Calculated properties

We ran DFT (r2SCAN) on Na2Li4PSb (Pmm2) and found that its volume per atom is 21 Å³ per atom.
When MgO (#156) (lattice parameters set to ZnO values) is calculated with r²SCAN+D3(BJ), the computed min. direct gap is 4.443 eV. In experiments on unstrained MgO (Fm-3m), the band gap is 7.7 eV (approximate).
We ran DFT (r2SCAN) on Al2In3N2P3 (#160) (ε_[1-100] = +1.2%, uniaxial) and found that its volume per atom is 19 Å³ per atom.
We ran SCAN on InSbGeTe4 (#160) (biaxially strained by +2% in the (0001) plane, cell otherwise fixed) and found that its computed min. direct gap is 0.658 eV.